Calculated properties

We ran r²SCAN on Ga-site Na (Na_Ga) in zinc-blende GaP (charge -2) and found that its Na–P distance to the 4 nearest P neighbors is 2.55 Å and its radial force constant kr between Na and each of its 4 nearest P neighbours is 4.6 eV/Å².